DFT results

Formula & Space group & Functional & Remark & Result \\
\hline
Ho2CdTe4 & Fd-3m & HSE06 & 4f levels left out & calculated smallest direct gap 0.64 eV \\
monoclinic Tl$_4$As$_2$S$_5$ & #8 & HSE06 with spin-orbit coupling & - & CB-edge spin splitting Δ$_c$ from HSE06 242 meV; bandgap calculated using HSE06 with SOC 1.31 eV; HSE06 spin splitting at the valence band maximum 24 meV; HSE06+SOC band gap indirectness (E$_{dir}$ − E$_g$) 0.35 eV; valley splitting at the valence band maximum (HSE06) 0.000 meV \\